DFT results

The complex formed by Hf-site La and Hf-site W (La_Hf–W_Hf) in monoclinic HfO2 (space group P21/c, #14) (charge -1, spin 1, about C1 symmetry, nucleus: Hf with 7 O at 1.98 to 2.35 Å, 3.46 Å from the atom with the most spin) was studied in HSE06 (remark: hardly checked against measurements for such a metal; the isotropic part lacks core polarization), where its Hf-177 isotropic HFCC equals 5.12 MHz and its ¹⁷⁷Hf anisotropic hyperfine parameter b (A∥ = a + 2b) equals 0.43 MHz.